Calculated properties

DFT (PBEsol) gives randomly distributed B interstitials in aluminum (Fm-3m) (2.9 per 100 lattice sites) an RMS atomic displacement from lattice sites of 0.07 Å, a largest principal strain against the perfect crystal at equal volume (in any cell, uncertain by up to 2 points) of 0.2 % and a mean number of aluminum neighbours around an interstitial of 6.